BaCaIrZn6 in P3m1, trigonal was studied in GGA-PBEsol (remark: doubtful: the cell and its end members may not have kept one structure), where its energy of mixing ΔE_mix (reference states: Ca2IrZn6 and Ba2IrZn6, both in space group P-3m1) equals 34.65 meV/atom.